Computed values

| Compound | Space group | Method | Net moment [μB/atom] |
|---|---|---|---|
| antiperovskite Co3CuN | - | r2SCAN meta-GGA | 0.99 |
| monoclinic Be1 Hf4 Nb2 P1 | C2, No. 5 | r2SCAN meta-GGA | 0.00 |
| hexagonal Mn1 Nb1 Si1 | P-62m, No. 189 | r2SCAN meta-GGA | 0.00 |
| Sb2Po3 | R-3m | r2SCAN+D4 | 0.00 |
| monoclinic B2 Hf4 O11 | C2, No. 5 | DFT (PBE) | 0.00 |
| cubic As3 Ba2 La2 | I213, No. 199 | r2SCAN meta-GGA | 0.12 |
| triclinic Mo2 O5 | P-1, No. 2 | r2SCAN+rVV10 | 0.00 |
| hexagonal B2 Zr3 | P63/mmc, No. 194 | r2SCAN meta-GGA | 0.00 |